Computed values

According to r2SCAN ΔSCF on r2SCAN+rVV10 geometries, a Hf atom (in C7H11HfN; bonded to N and 5 C, and to 3 O of the surface) of the adsorbed product of the step O-H* + O-Hf(C5H5)(NMe2)2* → (O)2Hf(C5H5)(NMe2)* + HNMe2 (earlier: HfCp(NMe2)3 binds at O-H and loses NMe2 as HNMe2) on hydroxylated monoclinic HfO$_2$(001) surface (7.6 bridging OH/nm²) (surface concentration Γ = 0.95 nm⁻²) (remark: not checked against measurements; the product may have lower forms; less sure for a transition metal in a compound) has a shift in Hf 4f7/2 binding energy from that of Hf bound to 3 N and 5 C in tris(dimethylamido)cyclopentadienylhafnium vapour of 0.93 eV, an initial-state part of the Hf 4f7/2 shift (relative to Hf bonded to 3 N and 5 C in gaseous HfCp(NMe2)3) of 1.69 eV and a final-state (screening) part of the Hf 4f7/2 shift (relative to Hf bonded to 3 N and 5 C in gaseous HfCp(NMe2)3) of -0.76 eV.